First-principles data

r2SCAN predicts that Sc3SnB in Pm-3m has a Sc 3d contribution to N(EF) in states per eV per Sc atom of 0.31, a Sn 5s contribution to N(EF) in states per eV per Sn atom of 0.001, a Sn 5p contribution to N(EF) in states per eV per Sn atom of 0.024 and a B 2p contribution to N(EF) in states per eV per B atom of 0.20.

r2SCAN gives LaNiCuZn in R3m a La 5d contribution to N(EF) in states per eV per La atom of 1.23, a La 4f contribution to N(EF) in states per eV per La atom of 0.12, a Ni 3d contribution to N(EF) in states per eV per Ni atom of 0.55, a Cu 3d contribution to N(EF) in states per eV per Cu atom of 0.12 and a Zn 3d contribution to N(EF) in states per eV per Zn atom of 0.015.